Calculated properties

Crystal & Symmetry & Functional & Result \\
\hline
CuPH2 & P4222, #93 & r2SCAN+rVV10 & magnetic moment 0.00 μ_B/atom \\
NbZr7 & P-6m2, #187 & DFT-r2SCAN & formation energy from the elements 0.09 eV atom⁻¹ \\
Na3KCl4 & Pm-3m, #221 & DFT-HSE06 & calculated bandgap 6.29 eV \\
CsWO6As & Fddd, #70 & DFT-r2SCAN & formation energy from the elements -1.97 eV atom⁻¹ \\
PbBa2TeO6 & C2/m, #12 & DFT-HSE06 & calculated bandgap 3.09 eV \\
Rh6USi4 & P-6m2, #187 & DFT-r2SCAN & maximum atomic magnetic moment μ_max 2.03 μ_B; magnetization 0.16 T; modulus of the electron spin polarization P(E_F) 8 %; energy by which FM order is favored over the best competing order 6 meV per magnetic atom \\
wurtzite MgSe & P63mc & DFT-r2SCAN & d_h 0.7 pC/N; algebraically smallest principal piezoelectric strain constant under a polar-axis field -4.7 pC/N; largest shear component of the piezoelectric tensor d_ij 13.4 pC/N; highest piezoelectric coupling k² for thickness-shear vibration 5.7 % \\
CsTaWO6 & Ima2 & DFT-r2SCAN & D_calc 7.00 g/cm^3; decomposition energy (negative if stable) -42 meV atom⁻¹; cohesive energy 6.47 eV atom⁻¹ \\